First-principles data

formula & case & method & remark & result \\
\hline
gaseous SiBr3I & name: tribromoiodosilane & binary-encounter-Bethe (BEB) theory on G0W0 levels//ωB97X-D3(BJ) & this method missed its lab check & peak electron-impact total ionization cross section (TICS) 20.8 Å² \\
gaseous ReH3 & name: rhenium trihydride & binary-encounter-Bethe (BEB) theory on G0W0 levels//ωB97X-D3(BJ) & not checked against measurements; a ground state's spin is unsure & peak electron-impact total ionization cross section (TICS) 7.65 Å²; electron impact energy at maximum σ$_{ion}$ 63 eV \\
gaseous B(CH2tBu)Cl2 & name: dichloro(neopentyl)borane & binary-encounter-Bethe (BEB) theory on G0W0 levels//ωB97X-D3(BJ) & this method missed its lab check & peak electron-impact total ionization cross section (TICS) 22.9 Å² \\
gaseous MgCp(CF3) & name: (cyclopentadienyl)(trifluoromethyl)magnesium & binary-encounter-Bethe (BEB) theory on Hartree-Fock orbitals with an ωB97M-V threshold & this method missed its lab check & peak electron-impact total ionization cross section (TICS) 16.4 Å² \\
gaseous Al(MeCp)Me2 & name: dimethyl(methylcyclopentadienyl)aluminium & binary-encounter-Bethe (BEB) theory on Hartree-Fock orbitals with an ωB97M-V threshold & this method missed its lab check & peak electron-impact total ionization cross section (TICS) 22.3 Å² \\
gaseous BMe & name: methylboron & binary-encounter-Bethe (BEB) theory on Hartree-Fock orbitals with an ωB97M-V threshold & this method missed its lab check & peak electron-impact total ionization cross section (TICS) 5.25 Å² \\
gaseous In(allyl)2 & name: bis(allyl)indium & binary-encounter-Bethe (BEB) theory on Hartree-Fock orbitals with an ωB97M-V threshold & this method missed its lab check & peak electron-impact total ionization cross section (TICS) 19.6 Å² \\
gaseous NbI2 & name: niobium diiodide & binary-encounter-Bethe (BEB) theory on G0W0 levels//ωB97X-D3(BJ) & not checked against measurements & peak electron-impact total ionization cross section (TICS) 17.0 Å²; electron impact energy at maximum σ$_{ion}$ 54 eV \\